Computed values

Formula, Space group, System, Functional, Remark, Result
W3VS8, "P-6m2, No. 187", -, rSCAN, -, DOS near E_F (about ±0.4 eV) 0.100 states/eV per atom; spin polarisation in the vicinity of the Fermi level -51.55 %; maximum local spin moment 0.926 μB
Cr2CN, "P-6m2, No. 187", -, LDA, -, DOS near E_F (about ±0.4 eV) 0.519 states/eV per atom
Cd4Sn2S3Te3, "P3m1, No. 156", -, LDA, -, DOS near E_F (about ±0.4 eV) 0.197 states/eV per atom
L12 PtNi3, -, opposite spins on successive (111) layers, PBEsol, -, DOS near E_F (about ±0.4 eV) 2.035 states/eV per atom; maximum local spin moment 0.111 μB; total energy relative to the FM-initialised calculation 38.63 meV per Ni atom
CoRu5Sn6, C2/m, "+2.4% biaxial strain in the (001) plane, other dimensions held", r2SCAN, -, DOS near E_F (about ±0.4 eV) 0.642 states/eV per atom; spin polarisation in the vicinity of the Fermi level -35.51 %; maximum local spin moment 1.959 μB
Pb5SnS5Te, "P3m1, No. 156", "(0001) biaxial strain, ε = -1.5%", rev-vdW-DF2, -, DOS near E_F (about ±0.4 eV) 0.075 states/eV per atom; E(ε) − E(0) 2.813 meV atom⁻¹; average in-plane stress (tensile positive) -1.012 GPa
Ti3W3Al2C4, "P3m1, No. 156", "uniaxial strain ∥ [0001]: +1.6%, transverse dimensions constant", WC, -, DOS near E_F (about ±0.4 eV) 0.400 states/eV per atom
LaSc3Co4Ge2Si2, "I4mm, No. 107", "biaxially strained by -3% in the (001) plane, cell otherwise fixed", LDA, -, DOS near E_F (about ±0.4 eV) 0.706 states/eV per atom
SiTe2, "Pa-3, No. 205", -1.6% axial strain in the [111] direction, r2SCAN+rVV10, -, DOS near E_F (about ±0.4 eV) 0.548 states/eV per atom
ordered NbSe0.5S0.5, "Cm, No. 8", -, PBEsol, -, DOS near E_F (about ±0.4 eV) 0.631 states/eV per atom; relative energy taking the Pmm2 atomic ordering with 25% unlike-species pairs as zero 1.448 meV atom⁻¹
Co6NiTa2V2, "P3m1, No. 156", "(0001) biaxial strain, ε = -3%", r2SCAN, -, DOS near E_F (about ±0.4 eV) 0.773 states/eV per atom; E(ε) − E(0) 35.01 meV atom⁻¹; average in-plane stress (tensile positive) -15.69 GPa
FeCoNi6B4, "Amm2, No. 38", at a pressure of 12 GPa, PBEsol, -, DOS near E_F (about ±0.4 eV) 0.744 states/eV per atom; spin polarisation in the vicinity of the Fermi level -13.58 %; maximum local spin moment 1.451 μB
Pd3Ga7, Im-3m, -, PBEsol, doubtful, DOS near E_F (about ±0.4 eV) 0.275 states/eV per atom
V6Cr2Mo3In, "Immm, No. 71", at a pressure of 6 GPa, r2SCAN+SOC, -, DOS near E_F (about ±0.4 eV) 0.750 states/eV per atom
PdCo2PtGe2, Amm2, -, HSE06, -, DOS near E_F (about ±0.4 eV) 0.273 states/eV per atom; maximum local spin moment 1.791 μB
CaTaO3, "I4/mcm, No. 140", -, MS0, -, DOS near E_F (about ±0.4 eV) 0.289 states/eV per atom
Au3AgIn3Sn2, "C2221, No. 20", -, r2SCAN+SOC, -, DOS near E_F (about ±0.4 eV) 0.348 states/eV per atom
Mo10B4AsP, I422, -2% uniaxial strain along [100], HSE06, -, DOS near E_F (about ±0.4 eV) 0.499 states/eV per atom; E(ε) − E(0) 5.481 meV atom⁻¹; uniaxial tensile stress (negative in compression) -7.471 GPa
RuIrO4, "Pmn21, No. 31", "(001) biaxial strain, ε = -1.2%", SCAN, "doubtful: the average over energy may be far from the value at the Fermi level itself, and can even change the other way", DOS near E_F (about ±0.4 eV) 0.466 states/eV per atom
TiWS2Se2, "P-3m1, No. 164", "(0001) biaxial strain, ε = +1%", HSE06+D3(BJ), -, DOS near E_F (about ±0.4 eV) 0.158 states/eV per atom; E(ε) − E(0) 2.921 meV atom⁻¹; average in-plane stress (tensile positive) 2.492 GPa
Ba3LaTa4Ir4, "I4mm, No. 107", -, SG4, -, DOS near E_F (about ±0.4 eV) 0.911 states/eV per atom
Fe13Ga3, Amm2, -, LDA, -, DOS near E_F (about ±0.4 eV) 0.953 states/eV per atom; spin polarisation in the vicinity of the Fermi level -20.69 %; maximum local spin moment 2.361 μB
PuIn3, P4/mmm, -, r2SCAN, not the ground state, DOS near E_F (about ±0.4 eV) 0.910 states/eV per atom; maximum local spin moment 5.228 μB
Ca3Sc2O7, "I4/mmm, No. 139", -, WC, "doubtful: the average over energy may be far from the value at the Fermi level itself, and can even change the other way", DOS near E_F (about ±0.4 eV) 0.841 states/eV per atom